NbS2 (P-3m1), at p = 8 GPa
functional: PBE+D3(BJ)
crystal density: 5.347 g/cc
average nearest-neighbor distance: 2.437 Å
shortest interatomic distance involving Nb: 2.437 Å
lab value: NbS2 (phase not stated) at ambient pressure: density 4.4 g/cm³

NbSTe (R3m)
functional: PBE+D3(BJ)
crystal density: 6.343 g/cc
average nearest-neighbor distance: 2.576 Å
cell length a: 3.456 Å
c-axis length: 19.17 Å
mean bond length between the Nb site and its 3 nearest neighbours: 2.463 Å

La3MnBr3 (Pm-3m), spins alternating (111) planes
functional: DFT (PBE)
crystal density: 5.210 g/cc
average nearest-neighbor distance: 3.049 Å

ordered Zr0.5Hf0.5O2 (I-4m2)
functional: DFT (PBEsol)
crystal density: 6.602 g/cc
average nearest-neighbor distance: 2.057 Å
cell length a: 3.986 Å
c-axis length: 10.56 Å
mean bond length between the Hf site and its 6 nearest neighbours: 2.072 Å